Simulation summary

Compound; Space group; Theory; Result
NbSi; #63; r2SCAN meta-GGA; "relative spread of the superconducting gap Δk across the Fermi surface in r2SCAN 99 %; coherence length ξ of the defect-free superconductor calculated with the r2SCAN functional 73 nm; intrinsic London penetration depth calculated with r²SCAN 49 nm; λep⟨(ħω)²⟩ with the r²SCAN functional 366 meV²; logarithmic average phonon frequency ω_log in r2SCAN 12.9 meV; Jd (clean limit) 58.25 MA/cm²"
Zr3Ta2C5; #166; r2SCAN meta-GGA; "relative spread of the superconducting gap Δk across the Fermi surface in r2SCAN 27 %; coherence length ξ of the defect-free superconductor calculated with the r2SCAN functional 172 nm; intrinsic London penetration depth calculated with r²SCAN 48 nm; λep⟨(ħω)²⟩ with the r²SCAN functional 1197 meV²; logarithmic average phonon frequency ω_log in r2SCAN 30.4 meV"
Ta3Si2; P4/mbm; r2SCAN meta-GGA; "relative spread of the superconducting gap Δk across the Fermi surface in r2SCAN 38 %; coherence length ξ of the defect-free superconductor calculated with the r2SCAN functional 87 nm; London penetration depth λL in the clean limit 61 nm; λep⟨(ħω)²⟩ with the r²SCAN functional 294 meV²; logarithmic average phonon frequency ω_log in r2SCAN 15.5 meV"
Sc3SbS2; #15; r2SCAN meta-GGA; "relative spread of the superconducting gap Δk across the Fermi surface in r2SCAN 51 %; coherence length ξ of the defect-free superconductor calculated with the r2SCAN functional 220 nm; intrinsic London penetration depth calculated with r²SCAN 68 nm; λep⟨(ħω)²⟩ with the r²SCAN functional 211 meV²; logarithmic average phonon frequency ω_log in r2SCAN 16.7 meV"
Sc2Pt3Ga5; #36; r2SCAN meta-GGA; "relative spread of the superconducting gap Δk across the Fermi surface in r2SCAN 34 %; coherence length ξ of the defect-free superconductor calculated with the r2SCAN functional 330 nm; intrinsic London penetration depth calculated with r²SCAN 65 nm; product λ⟨ω²⟩ of EPC constant and mean square phonon frequency 118 meV²; logarithmic average phonon frequency ω_log in r2SCAN 10.1 meV"
Zr4BN3; #221; r2SCAN meta-GGA; "relative spread of the superconducting gap Δk across the Fermi surface in r2SCAN 59 %; coherence length ξ of the defect-free superconductor calculated with the r2SCAN functional 120 nm; intrinsic London penetration depth calculated with r²SCAN 46 nm; λep⟨(ħω)²⟩ with the r²SCAN functional 1058 meV²; logarithmic average phonon frequency ω_log in r2SCAN 31.6 meV; Jd (clean limit) 39 MA/cm²"
YAuZn4; P-6m2; r2SCAN meta-GGA; "relative spread of the superconducting gap Δk across the Fermi surface in r2SCAN 55 %; coherence length ξ of the defect-free superconductor calculated with the r2SCAN functional 293 nm; intrinsic London penetration depth calculated with r²SCAN 50 nm; product λ⟨ω²⟩ of EPC constant and mean square phonon frequency 86.7 meV²; logarithmic average phonon frequency ω_log in r2SCAN 9.4 meV"
HfZr5N5; #12; r2SCAN meta-GGA; "relative spread of the superconducting gap Δk across the Fermi surface in r2SCAN 63 %; coherence length ξ of the defect-free superconductor calculated with the r2SCAN functional 84 nm; intrinsic London penetration depth calculated with r²SCAN 59 nm; λep⟨(ħω)²⟩ with the r²SCAN functional 859 meV²; logarithmic average phonon frequency ω_log in r2SCAN 27.3 meV"